α-cristobalite SiO2(101) with 4.9 single silanols per nm², band of the Hf-O stretch of O bonded to C and Hf (mixed with the bend of OH bonded to Hf and Si; one mode per cell) at the reacting site after the step O-HfCl3* + MeOH → O-HfCl2(OMe)* + HCl (earlier: HfCl4 binds at O-H and loses Cl as HCl), 1.6 nm² cell
functional: r²SCAN+rVV10
remark: the product may have lower forms
⟨d⟩ of the stretching bonds: 1.933 Å
Cartesian force constant of the bonded pair projected onto the bond axis: 21.1 eV/Å²